We ran rev-vdW-DF2 on CH4* dissociating to CH3* + H* on Al/Cu-terminated η2-CuAl(001) (b < c < a) and found that its dTS(C-H), breaking bond is 1.52 Å, its abs(ν_imag) at the TS, rigid slab is 1282 cm-1, its net adsorbate charge at the transition state from Bader analysis is -0.53 e and its ΔE_ZPE‡ for the forward reaction is -0.15 eV.